Computed values

Crystal & Case & Functional & Remark & Result \\
\hline
Al(CH$_3$)$_2$Cl$_2$* dissociation to Al(CH$_3$)Cl$_2$* + CH$_3$* on NiAl(100)-Al & - & harmonic transition-state theory on optB88-vdW//rev-vdW-DF2 & the same calculation in rev-vdW-DF2 missed its lab check on barriers; the barrier may be too low, as DFT didn't follow the whole path & log10 k$_f$(200 °C) in s⁻¹ 8.2; log10 k$_f$(300 °C) in s⁻¹ 8.5; log10 k$_f$(400 °C) in s⁻¹ 8.7; log₁₀(k_−1/s⁻¹), reverse step, per site with θ = 1 for each reacting adsorbate, T = 300 °C -0.1 \\
AlH(CH$_3$)I* → AlHI* + CH$_3$* on the Al/Cu-terminated θ-CuAl$_2$(101) surface & - & harmonic transition-state theory on rev-vdW-DF2 & this method missed its lab check on barriers & log10 k$_f$(200 °C) in s⁻¹ 5.2; log10 k$_f$(300 °C) in s⁻¹ 6.4; log10 k$_f$(400 °C) in s⁻¹ 7.3; log₁₀(k_−1/s⁻¹), reverse step, per site with θ = 1 for each reacting adsorbate, T = 300 °C 8.3; log10 of the fraction of gas-phase collisions with the surface that lead to reaction at 300 °C 0.0 \\
reaction Co(EtCp)2* → Co(EtCp)* + (EtCp)* on Si-terminated CoSi2(111) precovered with 8.1 H per nm² & supercell area of 1.49 nm² & harmonic transition-state theory on r²SCAN+rVV10//rev-vdW-DF2 & the same calculation in rev-vdW-DF2 missed its lab check on clean surfaces' barriers; the layer has a lower arrangement that the search missed; the saddle is mainly another motion than the bond's breaking; may be too fast, as any rise to the separated fragments isn't counted & log10 k$_f$(200 °C) in s⁻¹ 1.0; log10 k$_f$(300 °C) in s⁻¹ 3.3; log10 k$_f$(400 °C) in s⁻¹ 4.9 \\
N$_2$H$_4$* → 2 NH$_2$* on acac-precovered Ir(111) (1.9 acac/nm²) & 1.61 nm² cell, acac: acetylacetonate & harmonic transition-state theory on r²SCAN+rVV10//rev-vdW-DF2 & the same calculation in rev-vdW-DF2 missed its lab check on clean surfaces' barriers & log10 k$_f$(200 °C) in s⁻¹ 10.1; log10 k$_f$(300 °C) in s⁻¹ 10.4; log10 k$_f$(400 °C) in s⁻¹ 10.7; log₁₀(k_−1/s⁻¹), reverse step, per site with θ = 1 for each reacting adsorbate, T = 300 °C 1.5 \\
SiHBr$_3$* dissociation to SiBr$_3$* and H* on Mo/Si-terminated t-MoSi$_2$(110) & - & harmonic transition-state theory on r²SCAN+rVV10//rev-vdW-DF2 & the same calculation in rev-vdW-DF2 missed its lab check on barriers; it probably has a faster way to split; the saddle is mainly another motion than the bond's breaking & log10 k$_f$(200 °C) in s⁻¹ 10.2; log10 k$_f$(300 °C) in s⁻¹ 10.5; log10 k$_f$(400 °C) in s⁻¹ 10.8; log₁₀(k_−1/s⁻¹), reverse step, per site with θ = 1 for each reacting adsorbate, T = 300 °C 9.7; log10 of the fraction of gas-phase collisions with the surface that lead to reaction at 300 °C 0.0 \\
H* + SiCl* → Si* + HCl* on Rh(100) & - & harmonic transition-state theory on r²SCAN+rVV10//rev-vdW-DF2 & the same calculation in rev-vdW-DF2 missed its lab check on barriers; the path's real top is probably higher; probably too high; only an estimate, as no saddle converged; a reactant or product has no intact minimum & log10 of the site-normalized forward rate constant in s⁻¹ at unit coverages, 200 °C -7.4; log10 of the site-normalized forward rate constant in s⁻¹ at unit coverages, 300 °C -3.5; log10 of the site-normalized forward rate constant in s⁻¹ at unit coverages, 400 °C -0.8 \\
*Al(C$_2$H$_5$)$_3$ → *Al(C$_2$H$_5$)$_2$ + *C$_2$H$_5$ on CoAl(110) (Al/Co-terminated, Co precoverage 17.6 nm⁻²) & supercell area of 0.91 nm² & harmonic transition-state theory on optB88-vdW//rev-vdW-DF2 & the same calculation in rev-vdW-DF2 missed its lab check on clean surfaces' barriers; an adsorbed state may be short-lived; it may split as it lands; the barrier may be far too high, as the path may not begin at the reactant's lowest pose; the barrier may be far too high, as the top wasn't joined to the reactant; the barrier may be too low, as DFT didn't follow the whole path; no saddle, as the path falls straight to the products; may be too fast, as any rise to the separated fragments isn't counted & log10 k$_f$(200 °C) in s⁻¹ 2.1; log10 k$_f$(300 °C) in s⁻¹ 3.7; log10 k$_f$(400 °C) in s⁻¹ 4.8 \\
elementary step cyclo[C(CO)CCHCHCH]* → cyclo[CCCHCHCH]* + CO* over Pt(111) & - & harmonic transition-state theory on rev-vdW-DF2 & this method missed its lab check on barriers & log10 k$_f$(200 °C) in s⁻¹ 3.8; log10 k$_f$(300 °C) in s⁻¹ 5.6; log10 k$_f$(400 °C) in s⁻¹ 6.8; log₁₀(k_−1/s⁻¹), reverse step, per site with θ = 1 for each reacting adsorbate, T = 300 °C 4.9 \\
reaction Al(CH3CH(CH2)CH3)(N(CH3)2)* → Al(CH3CH(CH2)CH3)* + N(CH3)2* on Al-terminated D023-ZrAl3(110) & - & harmonic transition-state theory on RPBE//rev-vdW-DF2 & - & log10 k$_f$(200 °C) in s⁻¹ 7.4; log10 k$_f$(300 °C) in s⁻¹ 8.5; log10 k$_f$(400 °C) in s⁻¹ 9.2; log₁₀(k_−1/s⁻¹), reverse step, per site with θ = 1 for each reacting adsorbate, T = 300 °C 6.3 \\
the reaction Ni(cyclo[C(CHCH3)CHCHCHCH])(EtCp)* → Ni(EtCp)* + cyclo[C(CHCH3)CHCHCHCH]* on Ni(111) & - & harmonic transition-state theory on rev-vdW-DF2 & this method missed its lab check on barriers; an adsorbate's ring lies on the surface, and has nearly left its metal & log10 k$_f$(200 °C) in s⁻¹ 8.8; log10 k$_f$(300 °C) in s⁻¹ 9.6; log10 k$_f$(400 °C) in s⁻¹ 10.2 \\
reaction Al(CH3CH(CH2)CH3)(Me-amd)* → Al(Me-amd)* + CH3CH(CH2)CH3* on Al/Cu-terminated η2-CuAl(001) (axes b < c < a) & Me-amd: N,N'-dimethylacetamidinate & harmonic transition-state theory on rev-vdW-DF2 & this method missed its lab check on barriers; a much lower path may exist & log10 k$_f$(200 °C) in s⁻¹ -0.8; log10 k$_f$(300 °C) in s⁻¹ 2.3; log10 k$_f$(400 °C) in s⁻¹ 4.4; log₁₀(k_−1/s⁻¹), reverse step, per site with θ = 1 for each reacting adsorbate, T = 300 °C 6.9 \\
the reaction cyclo[CCHCHCHCHCH]* → CHCHCHCHCHC* on Co(0001) & - & harmonic transition-state theory on RPBE//rev-vdW-DF2 & - & log10 k$_f$(200 °C) in s⁻¹ 5.0; log10 k$_f$(300 °C) in s⁻¹ 6.4; log10 k$_f$(400 °C) in s⁻¹ 7.3; log10 of the reverse rate coefficient in s⁻¹ at 300 °C 7.4 \\
the reaction AlH(CH3)2* → AlH(CH3)* + CH3* on Al-terminated γ-TiAl(110) precovered with 10.2 CH3 per nm² & 1.37 nm² cell & harmonic transition-state theory on RPBE//rev-vdW-DF2 & the surface itself rearranges; an adsorbed state may be short-lived; it may split as it lands; the layer has a lower arrangement that the search missed; the layer rearranges into a higher form than its reference, and a lower one may exist; may include a further rebuilding of the surface; may be too fast, as any rise to the separated fragments isn't counted; the reactant is unbound in this method, so this means little & log10 k$_f$(200 °C) in s⁻¹ -28.5; log10 k$_f$(300 °C) in s⁻¹ -21.7; log10 k$_f$(400 °C) in s⁻¹ -16.8 \\
bond scission of adsorbed MoO$_2$I$_2$ that gives MoO$_2$I* and I* on molybdenum (111) & - & harmonic transition-state theory on rev-vdW-DF2 & this method missed its lab check on barriers; a bond is so stretched that an adsorbate may be little more than its pieces; it probably has a faster way to split & log10 k$_f$(200 °C) in s⁻¹ 7.0; log10 k$_f$(300 °C) in s⁻¹ 7.9; log10 k$_f$(400 °C) in s⁻¹ 8.6 \\
the reaction NiCl2* + SiI3* → NiCl* + SiClI3* on Ni/Si-terminated NiSi(010) (axes b < a < c) & - & harmonic transition-state theory on r²SCAN+rVV10//rev-vdW-DF2 & the same calculation in rev-vdW-DF2 missed its lab check on barriers; an adsorbate has partly split; a reactant or product has no intact minimum; further bonds break past the saddle & log10 of the site-normalized forward rate constant in s⁻¹ at unit coverages, 200 °C 9.6; log10 of the site-normalized forward rate constant in s⁻¹ at unit coverages, 300 °C 10.1; log10 of the site-normalized forward rate constant in s⁻¹ at unit coverages, 400 °C 10.5 \\
N loss from adsorbed MoN(PF$_3$) to give Mo(PF$_3$)* and N* on β-Mo$_2$N(001) with Mo/N termination & - & harmonic transition-state theory on RPBE//rev-vdW-DF2 & a ligand is bound by another atom than usual & log10 k$_f$(200 °C) in s⁻¹ 2.3; log10 k$_f$(300 °C) in s⁻¹ 4.1; log10 k$_f$(400 °C) in s⁻¹ 5.4 \\